Simulation summary

With r2SCAN+rVV10, we obtain for the band of the Si-O stretch of OH bonded to Si (mixed with the bend of OH bonded to Si; motion of the slab's own bonds; 5 modes per cell) at the reacting site before the step O-H* + RuCp2 → O-Ru(C5H5)* + CpH on α-cristobalite SiO2(101) with a single-silanol density of 4.9 nm⁻² (1.6 nm² cell) an average length of the stretching bonds of 1.630 Å, a Cartesian interatomic force constant along the bond of 26.4 eV/Å² and a relative contribution of the named vibration to the band of 51 %.